Formula  Symmetry  Case  Functional  Remark  Result
AlV<sub>3</sub>N<sub>2</sub>  #194  -  r²SCAN  -  elastic constant C<sub>33</sub> 416.2 GPa; elastic constant C<sub>44</sub> 140.1 GPa; Hill-averaged Poisson ratio 0.247; longitudinal sound speed in the polycrystalline material 8.663 km/s; v<sub>t</sub> (polycrystal) 5.022 km/s; Debye temperature (elastic) 754.9 K
ZrNi5Ag2  I4/mmm  -  MACE-MPA-0 (machine-learned potential)  -  E<sub>f</sub> -0.06 eV/atom
NiCoCaSi<sub>2</sub>  #82  -  LDA  -  density of electronic states g(E) within roughly 0.4 eV on either side of the Fermi level 0.629 states/eV per atom; highest spin moment of any atom 0.001 μ_B
CdNi<sub>4</sub>Y  #216  +1% biaxial strain in the (001) plane, other dimensions held  SCAN+rVV10  -  density of electronic states g(E) within roughly 0.2 eV on either side of the Fermi level 0.664 states/eV per atom
Sn<sub>3</sub>NbS<sub>2</sub>Se<sub>6</sub>  #10  -  rev-vdW-DF2  -  mass density 5.502 g/cm3; mean NN distance 2.622 Å; a-axis lattice constant 5.986 Å; cell parameter along the b axis 3.712 Å; c 13.41 Å; lattice parameter β (conventional cell) 90.09 °
YbTlF<sub>3</sub>  #221  -  r2SCAN+rVV10  -  conduction-band effective mass 0.44 m₀
Ga<sub>3</sub>LiCa  #119  on the lattice of CaZnGa3  PET-MAD-S 1.6 (machine-learned potential)  -  modulus of rigidity (Hill average) 37.18 GPa; VRH-averaged elastic modulus E 90.20 GPa; elastic constant C<sub>11</sub> 97.57 GPa; elastic constant C<sub>12</sub> 24.53 GPa; elastic constant C<sub>13</sub> 31.18 GPa; elastic constant C<sub>33</sub> 103.2 GPa
Au<sub>2</sub>Lu  #191  +3.6% uniaxial strain along [0001]  GGA-PBEsol  doubtful  energy relative to the unstrained structure 9.063 meV atom⁻¹